DFT results

crystal	symmetry	case	theory	remark	static dielectric constant ε0	observed
Cd2Sn3O8	C2/m	at 6 GPa	GGA-PBEsol	-	10	-
rock-salt calcium oxide	Fm-3m	uniaxial [110] strain of +0.8%	LDA	-	15	unstrained CaO (NaCl type, Fm-3m): static permittivity = 12
ordered Mg0.25Zn0.25Cd0.5Te	Cm	-	GGA-PBEsol	doubtful	11	-
ordered Zn0.25Cd0.75Se0.25Te0.75	Pmm2	-	r²SCAN	doubtful	11	-
CuAu2FrS2	C2/m	-	r²SCAN	-	7	-
LiNbO3-type lithium tantalate	-	-	GGA-PBEsol	-	41	static permittivity = 43.4 (congruent, 48.5% Li/(Li+Ta), bulk)
Ca5AsP7	Cm	-	r²SCAN	-	15	-
Ga2AlBP4	Amm2	-1.5% uniaxial strain along [010]	r2SCAN+D4	doubtful	11	-